First-principles data

cubic zirconium(III) nitride in #225, Li diffusion via vacancies, substituting for Zr, as a complex with a vacant Zr site | PBEsol on r²SCAN geometries (remark: not checked against measurements; activation energies built on it missed their lab check) | migration barrier (in all three dimensions): 3.48 eV | top of the highest hop in which the guest moves (above the lowest guest-vacancy pair): 1.33 eV
Si adatom on CsCl-structured RuSi(211) with mixed Ru–Si termination, without surface reconstruction | r2SCAN (remark: this method missed its lab check on pure metals' adatoms; this ideal face wouldn't be stable in equilibrium) | migration barrier (along [01-1]): 1.40 eV | migration barrier (across [01-1]): 1.17 eV
hexagonal molybdenum monophosphide in #187, Ru diffusion via vacancies, substituting for P, as a complex with a vacant P site | r2SCAN (remark: not checked against measurements; an upper bound; a lower path may be missing; activation energies built on it missed their lab check) | migration barrier (within the (001) plane): 2.02 eV | upper bound on the migration barrier (in all three dimensions): 3.17 eV | top of the highest hop in which the guest moves (above the lowest guest-vacancy pair): 1.39 eV
Ti2AlC in P63/mmc, Al migration by the vacancy mechanism, self-diffusion | HSE06 on r²SCAN geometries (remark: not checked against measurements; a hybrid on so coarse a k-mesh is unreliable in a metal; activation energies built on it missed their lab check) | migration barrier (within the (001) plane): 0.93 eV
monoclinic ZrO2 in P21/c, Ga migration by the interstitial mechanism, path: the lowest for long-range travel along one line, charge +1 | PBEsol (remark: not checked against measurements) | migration barrier: 2.56 eV
β-gallium sesquioxide in #12, migration of the Sb interstitial, path: the lowest for long-range travel along one line, charge +3 | PBEsol (remark: not checked against measurements) | migration barrier: 0.85 eV
theta-aluminum(III) oxide, migration of the Cu interstitial, path: the lowest for long-range travel along one line, charge +1 | PBEsol (remark: not checked against measurements) | migration barrier: 0.09 eV | migration volume (positive if pressure raises the barrier): -0.4 Å³ | slope of the migration barrier with tensile biaxial strain in the (001) plane: 9 meV/% | slope of the migration barrier with tensile strain under uniaxial stress along [100]: -3 meV/%
InGaZnO4 in P2/m, S migration by the interstitial mechanism, with its cations ordered, path: the lowest for long-range travel along one line, charge +2 | HSE06 (remark: not checked against measurements) | migration barrier: 1.46 eV
3C-carborundum in #216, migration of the Co interstitial, path: the lowest for long-range travel, charge 0 | HSE06 (remark: not checked against measurements) | migration barrier: 2.38 eV | migration volume (positive if pressure raises the barrier): 4.3 Å³ | slope of the migration barrier with tensile biaxial strain in the (001) plane (minimum over orientations): -140 meV/% | slope of the migration barrier with tensile biaxial strain in the (001) plane (maximum over orientations): -56 meV/% | slope of the migration barrier with tensile strain under uniaxial stress along [110] (minimum over orientations): -108 meV/% | slope of the migration barrier with tensile strain under uniaxial stress along [110] (maximum over orientations): 22 meV/%
Cu adatom on fcc Cu(311), without surface reconstruction | RPBE (remark: the same calculation in r2SCAN missed its lab check) | migration barrier (along [0-11]): 0.28 eV | activation energy of diffusion, formation plus migration (along [0-11]): 0.46 eV | migration barrier (across [0-11]): 0.84 eV | activation energy of diffusion, formation plus migration (across [0-11]): 1.02 eV
zincblende Si0.5Ge0.5, migration of the Ta interstitial, an ordered alloy, path: the lowest for long-range travel, charge +1 | PBEsol (remark: not checked against measurements) | migration barrier: 2.10 eV | migration volume (positive if pressure raises the barrier): 15.0 Å³ | slope of the migration barrier with tensile biaxial strain in the (001) plane (minimum over orientations): -110 meV/% | slope of the migration barrier with tensile biaxial strain in the (001) plane (maximum over orientations): -86 meV/% | slope of the migration barrier with tensile strain under uniaxial stress along [110] (minimum over orientations): -83 meV/% | slope of the migration barrier with tensile strain under uniaxial stress along [110] (maximum over orientations): -22 meV/%
cubic RuTi in #221, Cu diffusion via vacancies, substituting for Ru, as a complex with a vacant Ru site | PBEsol on r²SCAN geometries (remark: not checked against measurements; an upper bound; activation energies built on it missed their lab check) | migration barrier (in all three dimensions): 3.96 eV | top of the highest hop in which the guest moves (above the lowest guest-vacancy pair): 3.28 eV
tetragonal Al3Os2 in #139, Al_Os–V_Os defect complex | RPBE (remark: the same calculation in r2SCAN missed its lab check on diffusion in compounds; uses lower magnetic states in which it wasn't relaxed) | migration barrier (in the basal plane): 2.05 eV | activation energy of diffusion, formation plus migration (in the basal plane, stoichiometric crystal at 300 °C): 4.66 eV | migration barrier counted from the lowest metastable state on its path (in the basal plane): 1.83 eV
cubic wolfram in #229, Ni diffusion via vacancies, substituting for W, as a complex with a vacant W site | RPBE on r²SCAN geometries (remark: not checked against measurements) | migration barrier (in all three dimensions): 1.57 eV | top of the highest hop in which the guest moves (above the lowest guest-vacancy pair): 0.69 eV | solute-vacancy binding energy (positive if they attract): 0.25 eV
single Sc adatom on L12-Al3Sc(100) with mixed Al/Sc termination, unreconstructed surface, lowest-energy termination | r2SCAN (remark: this method missed its lab check on pure metals' adatoms; uses lower magnetic states in which it wasn't relaxed) | migration barrier: 0.33 eV | activation energy of diffusion, formation plus migration (stoichiometric crystal at 300 °C): 2.92 eV
extra Si atom adsorbed on the terminating Si layer of FeB-type TiSi(100), unreconstructed surface, lowest-energy termination | RPBE (remark: the same calculation in r2SCAN missed its lab check on pure metals' adatoms; uses lower magnetic states in which it wasn't relaxed; this ideal face wouldn't be stable in equilibrium) | migration barrier (along [010]): 0.57 eV | migration barrier (across [010]): 1.33 eV